{"compound": "tetragonal I", "space_group": "#139", "method": "LDA", "remark": "doubtful", "avg. Fermi velocity vF [10⁵ m/s]": 13.71}
{"compound": "alpha-CF4", "system": "at 1 GPa", "method": "DSH", "calculated minimum vertical band gap [eV]": 17.62}